Computed values

gaseous GeCl2(OH), name: dichloro(hydroxo)germanium
functional: binary-encounter-Bethe (BEB) theory on G0W0 levels//ωB97X-D3(BJ)
remark: not checked against measurements
total electron ionization cross section at 10 eV: 0.0265 Å²
total electron ionization cross section at 12 eV: 0.189 Å²
total electron ionization cross section at 15 eV: 1.58 Å²
total electron ionization cross section at 20 eV: 4.35 Å²
total electron ionization cross section at 30 eV: 8.14 Å²
total electron ionization cross section at 50 eV: 11.2 Å²